DFT results

Q: What does DFT-r2SCAN give for CeAu2Sn [Fm-3m]?
A: The bulk modulus B0 is 84 GPa.

Q: What does DFT-PBE give for CoCl2 [Pbcn]?
A: The net magnetization is 0.00 μB/atom.

Task: estimate the DFT-PBE result for Hg2Ti5O12 [P-4].
Answer: cell volume per atom 47.2 Å³ per atom

Q: What does DFT-PBE give for LaIrSi [P63/mmc]?
A: The D_calc is 9.06 g/cc, the energy relative to competing phases is 61 meV/atom, the cohesion energy is 6.30 eV atom⁻¹ and the total density of states (TDOS) at EF is 0.79 per eV per atom.

Q: What does r²SCAN+rVV10 give for AgIn5Po8 [P-42m]?
A: The E_form is -0.23 eV atom⁻¹.

Q: What does r²SCAN+rVV10 give for Li2Mg(CO3)2 [R3]?
A: The D_calc is 2.62 g/cc, the energy relative to competing phases is 54 meV/atom and the cohesion energy is 5.51 eV atom⁻¹.

Q: What does DFT-r2SCAN give for TiSi5O12 [I222]?
A: The computed lowest direct bandgap is 4.94 eV.

Q: What does DFT-r2SCAN give for Cs2CrVF6 [I4/mmm]?
A: The computed lowest direct bandgap is 1.15 eV.

Task: estimate the DFT-HSE06 result for NbNiB [Cmcm].
Answer: computed bandgap energy 0.00 eV

Task: estimate the DFT-r2SCAN result for Cs2LiInF6 [P-3m1].
Answer: D_calc 4.53 g/cc and cohesion energy 4.05 eV atom⁻¹

Task: estimate the DD-RSH-CAM with spin-orbit coupling result for Ba2PBr [Fd-3m].
Answer: computed bandgap difference (lowest direct − fundamental, DD-RSH-CAM) 0.00 eV

Task: estimate the DFT-HSE06 result for InAlF6 [R-3].
Answer: computed bandgap energy 7.74 eV

Q: What does DFT-HSE06 give for Sc3C2Cl [P63/mmc]?
A: The computed bandgap energy is 1.25 eV.

Task: estimate the DFT-PBE result for Li2Pb2O5 [P21/m].
Answer: net magnetization 0.00 μB/atom

Task: estimate the r²SCAN+rVV10 result for CrCl2 [Immm].
Answer: computed bandgap energy 1.99 eV

Q: What does r²SCAN+rVV10 give for AuSbTe [P63mc] (non-spin-polarized)?
A: The E_form is -0.03 eV atom⁻¹.

Task: estimate the DFT-r2SCAN result for LaAcNi2O6 [R32].
Answer: cell volume per atom 11.6 Å³ per atom

Q: What does r²SCAN+rVV10 give for LiVSe2 [P-3m1] (remark: the magnetic order is undecided)?
A: The net magnetization is 0.50 μB/atom.

Task: estimate the r²SCAN+U result for TiVO4 [Pca21].
Answer: E_form -2.77 eV atom⁻¹

Task: estimate the r²SCAN+rVV10 with independent particles and G0W0's gap, at 589 nm result for AlSeCl [Pnnm] (gap: G0W0, wavelength: 589, thickness: 500).
Answer: n at 589 nm (for ħω < direct Eg) 1.96 and refractive-index anisotropy Δn at 589 nm (when below the direct energy gap) 0.089

Q: What does DFT-r2SCAN give for CuMnF4 [P-1]?
A: The net magnetization is 0.67 μB/atom.

Q: What does DFT-r2SCAN give for Lu2Hf4O11 [C2/m]?
A: The E_form is -3.79 eV atom⁻¹.

Task: estimate the DFT-PBE result for BaLa2CrS5 [I4/mcm].
Answer: E_form -1.80 eV atom⁻¹

Task: estimate the DFT-r2SCAN result for LaLuZn4 [F-43m].
Answer: cell volume per atom 19.3 Å³ per atom